Task: estimate the HSE06 result for a Ga vacancy with added 3 H near the interface of amorphous Al2O3 on β-Ga2O3(-201) (2.3 Å into the β-Ga2O3 from interface 1) (remark: one site in one model; includes a wider rearrangement of the stack; not checked against measurements).
Answer: binding energy (positive if bound) relative to 3 free H atoms (charge 0 before and after) 16.01 eV and binding energy (positive if bound) relative to 3 free H atoms (Fermi level at the VBM of β-Ga2O3) 12.99 eV